Computed values

Zn2Au3Sr (space group P6/mmm); r2SCAN; ΔEf: -0.5 eV per atom
PdMgCa (space group P-62m); PBE; ΔEf: -0.6 eV per atom
CoBaF4 (space group I41/a); r2SCAN+U; ΔEf: -3.2 eV per atom
CuCsCl2 (space group P1); r2SCAN+rVV10; ΔEf: -1.5 eV per atom
CrRbF4 (space group P4/mbm); r2SCAN+rVV10; ΔEf: -3.2 eV per atom
YbAs2O4Cl (space group P21/c); r2SCAN; ΔEf: -2.0 eV per atom
Mg(NO3)2 (magnesium dinitrate) (space group Pa-3); PBE0; ΔEf: -0.9 eV per atom; vs experiment: formation enthalpy -188.97 kcal/mol (298 K)
Ge2H6BrCl (space group Pmc21); r2SCAN+D4; ΔEf: -0.2 eV per atom
MnHAsO3 (space group P-1); r2SCAN+U; ΔEf: -1.5 eV per atom
BaFe(CO3)2 (space group R-3); r2SCAN; ΔEf: -1.9 eV per atom
PuMnBa2O6 (space group Fm-3m); r2SCAN+U; ΔEf: -3.0 eV per atom
NbS4 (space group P2/m); r2SCAN+rVV10; ΔEf: -0.7 eV per atom
BiTaO4 (space group I41/a); HSE06; ΔEf: -2.2 eV per atom
hexagonal tungsten silicide; r2SCAN; ΔEf: -0.2 eV per atom; vs experiment: WSi2 (I4/mmm): formation enthalpy -22.2 kcal/mol (298 K)
NiBa2Cl6 (space group Fm-3m); PBE; ΔEf: -1.9 eV per atom
1T-zirconium(IV) selenide (space group P-3m1); optB86b-vdW; ΔEf: -1.4 eV per atom
rutile-type iron difluoride; r2SCAN+U; ΔEf: -2.5 eV per atom; vs experiment: formation enthalpy -168 kcal/mol, or -2.43 eV/atom (rutile)
RhP2 (rhodium diphosphide) (space group Pnnm); r2SCAN; ΔEf: -0.7 eV per atom
Cs3BiTe3 (space group R3c); PBE; ΔEf: -0.8 eV per atom
SiNBr (space group Iba2); r2SCAN; ΔEf: -1.1 eV per atom
COS (carbonyl sulphide) (space group R3m); r2SCAN; ΔEf: -0.5 eV per atom
CrV3 (space group Fm-3m); PBE; ΔEf: 0.0 eV per atom
NbFe3B2 (space group P6/mmm); PBE; ΔEf: -0.4 eV per atom
InNaP2 (space group P21); r2SCAN+rVV10; ΔEf: -0.3 eV per atom